Simulation summary

Formula & Space group & System & Functional & Result \\
\hline
Cs2AgAlH6 & No. 225 & - & GGA-PBE & density of states within about 0.2 eV of the Fermi level 0.030 states/eV per atom \\
Sb2SeTe2 & - & 2D sheet, biaxially strained in plane by +2.4% & HSE06 hybrid DFT & electron affinity 4.74 eV \\